{"compound": "MgIn2SnO6", "space_group": "P-3m1", "method": "HSE06+D3", "onset of strong absorption (10 per μm) [eV]": 3.865, "reflectance at 589 nm [%]": 11.24, "refractive index at 589 nm": 2.004, "extinction coefficient at 589 nm": 0.084, "refractive index at 193 nm": 1.931, "extinction coefficient at 193 nm": 0.463}
{"compound": "ZnSeO4", "space_group": "I41/a", "system": "uniaxially strained by +1.5% along [100], zero transverse strain", "method": "rev-vdW-DF2", "onset of strong absorption (10 per μm) [eV]": 3.471, "reflectance at 589 nm [%]": 13.98, "refractive index at 589 nm": 2.194, "extinction coefficient at 589 nm": 0.001, "refractive index at 193 nm": 2.106, "extinction coefficient at 193 nm": 0.518}
{"compound": "H4NiO2I2", "space_group": "Pmna", "system": "at 2.5 GPa", "method": "r2SCAN+rVV10", "onset of strong absorption (10 per μm) [eV]": 2.227, "reflectance at 589 nm [%]": 21.65, "refractive index at 589 nm": 2.724, "extinction coefficient at 589 nm": 0.195}
{"compound": "BaSr3O8", "space_group": "Pmm2", "system": "+1.12% shear strain between [001] and [100]", "method": "GW (G₀W₀@PBEsol)", "onset of strong absorption (10 per μm) [eV]": 6.753, "reflectance at 589 nm [%]": 5.589, "refractive index at 589 nm": 1.619, "extinction coefficient at 589 nm": 0.000, "refractive index at 193 nm": 1.795, "extinction coefficient at 193 nm": 0.121}
{"compound": "BiF3", "space_group": "P63/mmc", "system": "at 7.5 GPa", "method": "PBEsol", "onset of strong absorption (10 per μm) [eV]": 5.442, "reflectance at 589 nm [%]": 12.17, "refractive index at 589 nm": 2.072, "extinction coefficient at 589 nm": 0.000, "refractive index at 193 nm": 2.518, "extinction coefficient at 193 nm": 1.243, "measured": "BiF3 (phase not stated) at ambient pressure: refractive index = 1.74 (at 589 nm)"}
{"compound": "PbTe", "space_group": "P63/mmc", "system": "-1% uniaxial strain along [0001]", "method": "r2SCAN", "onset of strong absorption (10 per μm) [eV]": 1.756, "reflectance at 589 nm [%]": 58.54, "refractive index at 589 nm": 6.349, "extinction coefficient at 589 nm": 2.692, "refractive index at 193 nm": 0.585, "extinction coefficient at 193 nm": 2.009, "measured": "unstrained PbTe (Fm-3m): refractive index = 5.7 (infrared)"}
{"compound": "Al4NPAs2", "space_group": "P-4m2", "method": "N12-SX", "onset of strong absorption (10 per μm) [eV]": 3.165, "reflectance at 589 nm [%]": 25.98, "refractive index at 589 nm": 3.077, "extinction coefficient at 589 nm": 0.074, "refractive index at 193 nm": 2.170, "extinction coefficient at 193 nm": 2.835}
{"compound": "LiAgCrO4", "space_group": "I-4", "system": "+3.6% [001] uniaxial strain", "method": "GW (G₀W₀@HSE06)", "onset of strong absorption (10 per μm) [eV]": 4.813, "reflectance at 589 nm [%]": 10.87, "refractive index at 589 nm": 1.984, "extinction coefficient at 589 nm": 0.000, "refractive index at 193 nm": 1.935, "extinction coefficient at 193 nm": 0.450}
{"compound": "Li2TlAsS4", "space_group": "I-42m", "system": "(100) in-plane biaxial strain of +1.5%, no out-of-plane cell relaxation", "method": "HSE06", "onset of strong absorption (10 per μm) [eV]": 3.764, "reflectance at 589 nm [%]": 16.68, "refractive index at 589 nm": 2.381, "extinction coefficient at 589 nm": 0.000, "refractive index at 193 nm": 2.300, "extinction coefficient at 193 nm": 1.230}
{"compound": "Cs6OS2", "space_group": "P-3m1", "system": "at 0.5 GPa", "method": "r2SCAN", "onset of strong absorption (10 per μm) [eV]": 3.163, "reflectance at 589 nm [%]": 13.72, "refractive index at 589 nm": 2.177, "extinction coefficient at 589 nm": 0.000, "refractive index at 193 nm": 1.444, "extinction coefficient at 193 nm": 0.887}
{"compound": "Zn5CdSnO8", "space_group": "Immm", "method": "r2SCAN", "onset of strong absorption (10 per μm) [eV]": 3.413, "reflectance at 589 nm [%]": 14.17, "refractive index at 589 nm": 2.207, "extinction coefficient at 589 nm": 0.006, "refractive index at 193 nm": 2.105, "extinction coefficient at 193 nm": 0.738}
{"compound": "CdPb3SSe3", "space_group": "Amm2", "system": "ordered Pm structure", "method": "r2SCAN", "onset of strong absorption (10 per μm) [eV]": 1.877, "reflectance at 589 nm [%]": 45.48, "refractive index at 589 nm": 4.979, "extinction coefficient at 589 nm": 0.886, "refractive index at 193 nm": 1.032, "extinction coefficient at 193 nm": 1.514}